| Formula | Case | Functional | Remark | Δ⟨BE(O 1s) − BE(Ga 2p)⟩ vs. crystalline β-Ga₂O₃, average over 7 quenched samples [eV] | Shift in the mean O 1s − Ga 2p binding-energy difference vs. crystalline β-Ga₂O₃, minimum over 7 quenched samples [eV] | Maximum over 7 quenched samples of the change in the average O 1s minus Ga 2p binding-energy separation relative to crystalline β-Ga₂O₃ [eV] | Sample-to-sample variation (1σ) of the shift in the average O 1s minus Ga 2p binding-energy separation for 7 quenched samples [eV] | Change in the mean O 1s − In 3d binding-energy difference relative to crystalline In₂O₃, mean over 7 quenched samples [eV] | Shift in mean EB(O 1s) − EB(In 3d) with respect to crystalline In₂O₃, lowest of 7 quenched samples [eV] |
|---|---|---|---|---|---|---|---|---|---|
| amorphous In-Ga-Zn oxide (In:Ga:Zn = 5:1:6) | defect-free | LAK ΔSCF on r2SCAN geometries | such values missed their lab check; a learned potential made the glass | -0.44 | -0.55 | -0.24 | 0.1 | -0.04 | -0.10 |